Task: estimate the PBEsol result for Ru2LaKO6 in P4/mmm, No. 123 (+1.2% shear deformation between [110] and [001]) (remark: doubtful).
Answer: highest spin moment of any atom 0.188 Bohr magnetons

Q: What does LAK give for ordered WS1.25Se0.75 in P1, No. 1 (remark: doubtful: it includes the strain energy of another functional's geometry)?
A: The relative energy taking the Cm atomic ordering with 45% unlike-species pairs as zero is -5.062 meV atom⁻¹.

Task: estimate the PBE result for La2FeAlO6 in P4/mmm (at 12 GPa).
Answer: DOS near EF (about ±0.2 eV) 0.245 states/eV per atom and spin polarisation near the Fermi level -57.81 %

Q: What does PBE give for Al3PAsSb in P3m1, No. 156?
A: The c13 is 31.96 GPa, the c33 is 130.7 GPa and the c44 is 32.30 GPa.

Task: estimate the PBE result for Ga3Co12Ta in P4/mmm, No. 123.
Answer: E_f -0.10 eV atom⁻¹

Task: estimate the PBEsol result for Co2Fe3 in Fmmm, No. 69 (under biaxial strain of +2.25% in the (001) plane) (remark: doubtful).
Answer: DOS near EF (about ±0.2 eV) 1.129 states/eV per atom and strain energy 10.62 meV atom⁻¹

Task: estimate the PET-MAD-S 1.6 (machine-learned potential) result for In3GaSb4 in R3m (+1.5% uniaxial strain along [0001]).
Answer: volume per atom 33.8 Å³/atom

Q: What does rev-vdW-DF2 give for NiMnP2S6 in C2, No. 5?
A: The shortest S–neighbor distance in the first coordination shell is 2.046 Å and the maximum first-shell bond length around sulfur is 2.049 Å.

Task: estimate the MACE-MPA-0 (machine-learned potential) result for cadmium telluride (CdTe) (uniaxial [001] strain of -1.6%).
Answer: wavenumber of the lowest-lying optical phonon at the Brillouin zone centre (negative if imaginary) 122.7 cm⁻¹

Task: estimate the PET-OMat-S (machine-learned potential) result for Ni2Co4Hf3Si6 in C2/m, No. 12.
Answer: volume per atom 13.4 Å³/atom

Q: What does PBE give for Co8Nb3Ti in P-4m2, No. 115 (under biaxial strain of -1% in the (001) plane)?
A: The DOS near EF (about ±0.4 eV) is 1.525 states/eV per atom, the spin polarisation near the Fermi level is -10.49 %, the highest spin moment of any atom is 0.428 Bohr magnetons, the strain energy is 2.882 meV atom⁻¹ and the average of the two in-plane principal stresses (tension taken as positive) is -3.678 GPa.

Q: What does HSE06@PBE give for tantalum pentoxide (Ta2O5) in Cm, No. 8 (uniaxial [001] strain of +1.6%)?
A: The theoretical band gap is 4.87 eV.
As measured, Ta2O5 (phase not stated) has a band gap of 4.0 eV (n-type).